We ran r2SCAN on TaAl3 (No. 139) (D022, uniaxial [100] tension under a fixed hydrostatic tension of 2 GPa, all other stress components relaxed, stress and strain taken as increments from the hydrostatic state) (remark: past the first instability in r2SCAN) and found that its distance between the Ta-Al neighbours that the load stretches most (at 13.8% tensile strain) is 3.072 Å, its distance between the Ta-Al neighbours that the load stretches most (at 15% tensile strain) is 3.095 Å, its distance between the Ta-Al neighbours that the load stretches most (at 15.6% tensile strain) is 3.108 Å, its distance between the Ta-Al neighbours that the load stretches most (at 16.2% tensile strain) is 3.125 Å and its distance between the Ta-Al neighbours that the load stretches most (at 17.5% tensile strain) is 3.200 Å.